Calculated properties

crystal  symmetry  case  method  result  experiment
TiSr16Ge15O48  Fm-3m, #225  non-spin-polarized  r²SCANh  calculated density 6.27 g/cm3  -
GaLa2Se  Cmcm, #63  -  DFT-r2SCAN  calculated density 6.17 g/cm3; energy above the convex hull of competing phases 30 meV/atom; crystal binding energy relative to isolated atoms 4.78 eV per atom; electronic DOS g(E_F) 0.55 per eV per atom  -
NiSr2Si  Cmcm, #63  -  DFT-r2SCAN  calculated density 4.43 g/cm3; energy above the convex hull of competing phases 163 meV/atom; crystal binding energy relative to isolated atoms 3.49 eV per atom; electronic DOS g(E_F) 0.29 per eV per atom  -
Al2Ba6O9  I4/m, #87  -  DFT-r2SCAN  calculated density 5.65 g/cm3; crystal binding energy relative to isolated atoms 5.67 eV per atom  -
Pb3Se4  R-3m, #166  -  r²SCAN+rVV10  calculated density 7.90 g/cm3; energy above the convex hull of competing phases 140 meV/atom; crystal binding energy relative to isolated atoms 3.31 eV per atom; electronic DOS g(E_F) 0.59 per eV per atom  -
NbCaO4  P-1, #2  -  DFT-r2SCAN  calculated density 3.86 g/cm3; energy above the convex hull of competing phases 67 meV/atom; crystal binding energy relative to isolated atoms 6.16 eV per atom  -
Al2ZnMo  I4/mmm, #139  -  DFT-r2SCAN  calculated density 6.11 g/cm3; energy above the convex hull of competing phases -20 meV/atom; crystal binding energy relative to isolated atoms 3.87 eV per atom; electronic DOS g(E_F) 0.07 per eV per atom  -
Zn2CoTeO6  C2/c  -  r²SCAN+U  calculated density 5.97 g/cm3; energy above the convex hull of competing phases -17 meV/atom  -
LaScSb  I4/mmm  -  r²SCAN+rVV10  calculated density 5.91 g/cm3; crystal binding energy relative to isolated atoms 4.79 eV per atom  -
Zr4Sb3  I-43d, #220  -  DFT-r2SCAN  calculated density 7.52 g/cm3; energy above the convex hull of competing phases 41 meV/atom; crystal binding energy relative to isolated atoms 5.13 eV per atom; electronic DOS g(E_F) 0.72 per eV per atom  -
Mo3Nb6Ti  C2/m, #12  -  DFT-r2SCAN  calculated density 8.71 g/cm3; energy above the convex hull of competing phases 29 meV/atom; crystal binding energy relative to isolated atoms 6.08 eV per atom; electronic DOS g(E_F) 1.06 per eV per atom  -
UIr2  Fd-3m  -  DFT-r2SCAN  calculated density 19.38 g/cm3; energy above the convex hull of competing phases -3 meV/atom; crystal binding energy relative to isolated atoms 7.25 eV per atom; electronic DOS g(E_F) 1.34 per eV per atom  density 19.62 g/cm³ (MgCu2 type (C15), 293 K, X-ray powder diffraction)
Ti3SiN  Cmcm, #63  -  revTPSS  calculated density 4.78 g/cm3; electronic DOS g(E_F) 0.47 per eV per atom  -
NdPd3Si2  C2/m  -  DFT-r2SCAN  calculated density 8.36 g/cm3; energy above the convex hull of competing phases 12 meV/atom; electronic DOS g(E_F) 0.41 per eV per atom  -
ordered ZnSe0.75S0.25  I-42m, #121  -  DFT-r2SCAN  calculated density 5.03 g/cm3; energy above the convex hull of competing phases 5 meV/atom  -
Ti8BC7  P4_332, #212  non-spin-polarized  DFT-r2SCAN  calculated density 4.82 g/cm3; crystal binding energy relative to isolated atoms 6.96 eV per atom; electronic DOS g(E_F) 0.206 per eV per atom  -
vysotskite (PdS)  -  -  r²SCAN+rVV10  calculated density 6.69 g/cm3; energy above the convex hull of competing phases -128 meV/atom; crystal binding energy relative to isolated atoms 4.23 eV per atom  density 6.731 g/cm³ (vysotskite, from unit cell), cohesive energy 3.8 eV per atom
NiCoHo  Imma, #74  -  DFT-r2SCAN  calculated density 10.48 g/cm3; energy above the convex hull of competing phases 32 meV/atom; electronic DOS g(E_F) 0.68 per eV per atom  -
In3ZrMg2  Cmmm, #65  -  DFT-r2SCAN  calculated density 6.17 g/cm3; energy above the convex hull of competing phases 7 meV/atom; crystal binding energy relative to isolated atoms 3.01 eV per atom; electronic DOS g(E_F) 0.31 per eV per atom  -
LaSbTe  P4/nmm, #129  -  r²SCAN+rVV10  calculated density 6.92 g/cm3; energy above the convex hull of competing phases -91 meV/atom; crystal binding energy relative to isolated atoms 4.67 eV per atom; electronic DOS g(E_F) 0.23 per eV per atom  -
LaAsO4  P21/c  -  r²SCAN+rVV10  calculated density 5.98 g/cm3; energy above the convex hull of competing phases 118 meV/atom; crystal binding energy relative to isolated atoms 5.66 eV per atom  -
zinc-blende ZnSe  -  -  DFT-r2SCAN  calculated density 5.27 g/cm3; crystal binding energy relative to isolated atoms 2.85 eV per atom  density 5.27 g/cm³ (zincblende), cohesive energy 2.58 eV per atom (heats of formation)
ZrSn2  Fddd  -  DFT-r2SCAN  calculated density 7.97 g/cm3; energy above the convex hull of competing phases -46 meV/atom; crystal binding energy relative to isolated atoms 4.47 eV per atom; electronic DOS g(E_F) 0.34 per eV per atom  -
Co3Fe2  I4/mmm, #139  -  OFR2  calculated density 8.70 g/cm3; electronic DOS g(E_F) 0.47 per eV per atom  -